Calculated properties

- BaSrZrSnO6 (F-43m): DFT (PBEsol) mean atomic volume 14.0 Å³/atom
- CsCl-type AgZn: DFT (PBE) electronic DOS in a window of about ±0.2 eV centered on the Fermi energy 0.237 states/eV per atom, mean magnitude of the group velocity on the Fermi surface 14.34 10⁵ m/s
- β-Si3N4, under 3 GPa: GFN1-xTB (tight binding) theoretical minimum direct energy gap 5.301 eV; vs measured: Si3N4 (c (cubic), Fd-3m) at ambient pressure: band gap 4.8 eV
- In3Ga2Al2P7 (R3m): DFT (LDA) unit-cell edge length a 3.955 Å, c 68.03 Å, density 4.079 g/cm^3, mean nearest-neighbor separation 2.380 Å, shortest Al–X distance (X in the first shell) 2.340 Å, first-shell Al bond distance (max.) 2.398 Å
- Ba2NbSnO6 (P4/mmm): MACE-MPA-0 (machine-learned potential) mean atomic volume 14.8 Å³/atom
- AgCo2Al6 (P4/mmm), under 4 GPa: PET-OMat-S (machine-learned potential) mean atomic volume 15.7 Å³/atom
- YGaAl2N4 (P3m1), -3% uniaxial strain along [0001], other dimensions held: DFT (PBE) ΔE vs. the undeformed cell 11.19 meV per atom, applied uniaxial stress (σ > 0 for tension) -9.284 GPa
- Sn2CGe (R3m), biaxial ε_∥ = +2.25%, (0001) plane: DFT (LDA) unit-cell edge length a 3.958 Å, c 19.46 Å, density 6.075 g/cm^3, mean nearest-neighbor separation 2.316 Å, shortest Ge–X distance (X in the first shell) 2.535 Å, first-shell Ge bond distance (max.) 2.614 Å
- high quartz (SiO2): DFT (PBE) unit-cell edge length a 5.131 Å, c 5.613 Å, density 2.339 g/cm^3, mean nearest-neighbor separation 1.632 Å; vs measured: a = 5.038, c = 5.46 Å (high-quartz), density 2.533 g/cm³ (high quartz (hexagonal, called α in source), high-temperature form)
- GaAlNAs (R3m), +0.5% uniaxial strain parallel to [0001]: DFT (r2SCAN) theoretical electronic band gap 0.00 eV
- Al3InP4 (P-43m): DFT (PBEsol) mean atomic volume 21.6 Å³/atom
- PtCoSi4 (R-3m): PET-OMat-S (machine-learned potential) E_form -0.46 eV per atom